Calculated properties

| Compound | Case | Theory | Remark | Hf 4f7/2 binding energy (referenced to the vacuum level of the adsorbate-free surface, calibrated to one measured line) [eV] |
|---|---|---|---|---|
| hydroxylated monoclinic HfO2(-111) surface (2.3 terminal OH/nm², 2.3 bridging OH/nm²) | surface Hf atom (bonded to 6 O, and to Cl of the adsorbate; 1.8 Å below the adsorbate-free surface's top heavy atom) beside intact adsorbed AlMe2Cl, adsorbate coverage of 0.76 per nm² | r2SCAN ΔSCF on r2SCAN+rVV10 geometries | its lab check passed, but had no case like this; its calibration, in a metal, may not carry over; less sure for a transition metal in a compound | 21.45 |
| amorphous SiO2 bearing 4.1 OH groups per square nanometer | Hf atom (in a molecule with no bond to the surface; bonded to 2 Cl and 10 C) of intact adsorbed HfCp2Cl2, adsorbate coverage of 0.69 per nm² | HSE06 ΔSCF on r2SCAN+rVV10 geometries | its lab check passed, but had no case like this; one small patch, and a learned potential made the glass; the surface is metastable, as it has a lower form; its calibration, in a metal, may not carry over; less sure for a transition metal in a compound | 21.82 |